DFT results

## hexagonal NiPt3 (No. 187)
r²SCAN results
volume dependence of the magnetic moment, ∂ln m/∂ln V: 0.76
B: 240 GPa

## Mn3RhN antiperovskite
r²SCAN results
volume dependence of the magnetic moment, ∂ln m/∂ln V: 0.77
B: 156 GPa

## tetragonal Co3NiRh4 (No. 139)
r²SCAN results
volume dependence of the magnetic moment, ∂ln m/∂ln V: 0.57
B: 222 GPa

## monoclinic Y6CS2 (No. 12)
r2SCAN+rVV10 results
volume dependence of the magnetic moment, ∂ln m/∂ln V: 1.32
B: 62.4 GPa

## Mn4GaAl5 (C2/m)
r²SCAN results
volume dependence of the magnetic moment, ∂ln m/∂ln V: 1.17
B: 90.5 GPa

## tetragonal FeAl5 (No. 140)
r²SCAN results
volume dependence of the magnetic moment, ∂ln m/∂ln V: 3.36
B: 94.9 GPa

## Ca3LaV4O12 (Pm)
r2SCAN+U results
volume dependence of the magnetic moment, ∂ln m/∂ln V: 0.54
B: 191 GPa

## monoclinic Nb7Se12 (No. 12)
r2SCAN+rVV10 results
volume dependence of the magnetic moment, ∂ln m/∂ln V: 2.41
B: 54.2 GPa

## tetragonal Y3Co2Ag (No. 123)
r²SCAN results
volume dependence of the magnetic moment, ∂ln m/∂ln V: 1.13
B: 72.9 GPa

## rhombohedral Zr3Co8Cu (No. 160)
r²SCAN results
volume dependence of the magnetic moment, ∂ln m/∂ln V: 1.42
B: 163 GPa

## hexagonal CrMoSe4 (No. 187)
r2SCAN+rVV10 results
volume dependence of the magnetic moment, ∂ln m/∂ln V: 0.42
B: 31.5 GPa

## La2TiZnSb2O2 (P-4m2)
r²SCAN results
volume dependence of the magnetic moment, ∂ln m/∂ln V: 1.84
B: 67.4 GPa